First-principles data

When the (105) facet of copper zinc gallium sulfide CuZnGaS$_{3}$ [I2$_{1}$2$_{1}$2$_{1}$] is calculated with DFT-r2SCAN, the surface energy σ is 0.58 J/m².
We ran r²SCAN+rVV10 on the (021) surface of CsNdHgPo3 [Cmcm] (remark: may be polar) and found that its surface energy σ is 0.39 J/m².
We ran DFT-r2SCAN on the (21$\bar{3}$0) wurtzite LiI surface and found that its surface energy σ is 0.15 J/m².
We ran DFT-r2SCAN on the (017) facet of molybdenum manganese boride Mo$_{2}$MnB$_{4}$ [Immm] and found that its surface energy σ is 2.49 J/m².
We ran DFT-PBEsol on the (211) facet of La-Y-Co-Ru compound LaYCo$_{2}$Ru$_{2}$ [P$\bar{4}$m2] and found that its surface energy σ is 1.73 J/m².
We ran DFT-r2SCAN on the (001) surface of γ′-V2O5 [Pnma] and found that its surface energy σ is 0.33 J/m².
We ran DFT-r2SCAN on the (110) facet of titanium technetium oxide Ti$_{2}$TcO$_{6}$ [C2/m] and found that its surface energy σ is 0.79 J/m².
We ran DFT-r2SCAN on the (111) facet of calcium copper tantalum oxide Ca$_{2}$CuTaO$_{6}$ [P2$_{1}$/c] (remark: may be polar) and found that its surface energy σ is 1.35 J/m².